DFT results

w-AlN, Al-site Zn neighboring Al-site Ti (Zn_Al–Ti_Al), charge +1, spin 1/2, about Cs symmetry, nucleus: N with 4 Al at 1.89 to 1.90 Å, 2.93 Å from the atom with the most spin by HSE -> ¹⁴N isotropic hyperfine coupling constant 2.79 MHz, ¹⁴N anisotropic hyperfine constant b (A∥ = a + 2b) 2.74 MHz, quadrupolar coupling constant CQ for nitrogen-14 0.34 MHz, ηQ 0.12, N↑ − N↓ in the atom's Voronoi cell 0.048 electrons, s-projected spin magnetization within the atom's PAW sphere 0.002 electrons
wurtzite GaN (space group P63mc, no. 186), N-site vacancy neighboring Ga-site In (V_N–In_Ga), charge 0, spin 1/2, about Cs symmetry, nucleus: N with 4 Ga at 1.93 to 1.95 Å, 1.95 Å from the atom with the most spin by DD-PBE0 on HSE06 geometries -> ¹⁴N isotropic hyperfine coupling constant 36.4 MHz, ¹⁴N anisotropic hyperfine constant b (A∥ = a + 2b) 3.89 MHz, quadrupolar coupling constant CQ for nitrogen-14 -0.11 MHz, N↑ − N↓ in the atom's Voronoi cell 0.086 electrons